Computed values

Formula & Space group & Case & Method & Remark & Result \\
\hline
tetragonal WSi2 & I4/mmm & free-standing [110] NW (diameter 2 nm), W36Si70 per period, 106 atoms in total & DFT (r2SCAN) & not checked against measurements & per-atom excess energy E_exc vs. bulk (0 K, extra atoms vs. W metal) 0.442 eV atom⁻¹; nominal-area surface energy γ (0 K, excess atoms at the chemical potential of bulk W metal) 2.63 J/m^2 \\
OsAl & Pm-3m & Zr on Os's site, rich limits set by the pure elements or spontaneous vacancies, ignoring other compounds & optB86b-vdW on r2SCAN geometries & not checked against measurements & Zr impurity formation energy in the Os-rich limit, referenced to bulk Zr 0.15 eV; Zr impurity formation energy in the Al-rich limit, referenced to bulk Zr -0.59 eV \\
adsorbate-free Ir(111) surface & - & ordered monolayer of the thiol C6H6S (R-SH → RS* + ½ H2, R = phenyl), 5.24 molecules/nm², 2 per cell & BEEF-vdW on rev-vdW-DF2 geometries & not checked against measurements; a thicker slab probably binds a little more strongly & reaction energy per molecule relative to the uncoated surface and gas-phase molecules (negative = favorable) -0.97 eV \\
SiBr2* → SiBr* + Br* on Si-terminated ZrSi2(021) (c < a < b) & - & - & rev-vdW-DF2 & this method missed its lab check & activation energy from the adsorbed reactant 0.14 eV; transition-state energy relative to the gas-phase reactant -2.24 eV \\
amorphous oxide of In and Ga in the atomic ratio 1:2 & - & O atom (bonded to 1 In and 2 Ga; 3.69 Å from the defect) at interstitial H (charge -1; as a hydroxyl; nearest metals Ga at 2.4 Å, Ga at 2.5 Å, Ga at 2.7 Å, Ga at 2.8 Å and In at 3.2 Å) & HSE06 on r2SCAN geometries & such values missed their lab check; a learned potential made the glass; it may ionize in a larger cell; metals trap two of the electrons, and in HSE06 such forms are almost never as stable as charge +1 & oxygen-17 quadrupolar coupling C_Q 6.00 MHz \\
monoclinic ZnGaInO4 & P2/m & Rh on the Ga site, Ga and Zn ordered in rows, charge 0, spin 1, about Cs symmetry, nucleus: In with 6 O at 2.16 to 2.24 Å, 3.67 Å from the atom with the most spin & r2SCAN on HSE06 geometries & the isotropic part lacks core polarization & ¹¹⁵In isotropic hyperfine constant 3.56 MHz; anisotropic ¹¹⁵In hyperfine interaction constant b (A∥ = a + 2b) 0.50 MHz \\
substitutional Nb on the Pd site in amorphous Pd80Si20 & - & arithmetic mean over sites & RPBE on r2SCAN geometries & not checked against measurements; a learned potential made the glass & E_sub with μ_Nb and μ_Pd set to the bulk elements 0.08 eV \\
α-quartz SiO2 & P3221 & Zr–Hf complex (Zr_Si–Hf_Si), charge +1, spin 1/2, about C1 symmetry, nucleus: Zr with 6 O at 1.90 to 2.82 Å, part of the defect, 2.19 Å from the atom with the most spin & hybrid DFT (HSE06) & - & quadrupole interaction constant eQV_zz/h for zirconium-91 -64.2 MHz; η_EFG 0.51; spin-up minus spin-down electron count in the atom's Voronoi cell -0.020 electrons; site-projected net spin of s character (PAW sphere) -0.004 electrons; l = 1 component of the spin population in the atom's PAW sphere -0.001 electrons; d-projected spin magnetization within the atom's PAW sphere -0.015 electrons \\